MnNi3Ga, (110) film, about 8 Å thick (on the ordered crystal's own axes), with Au for the outermost Ni by HISS (remark: doubtful) → vacuum work function 4.5 eV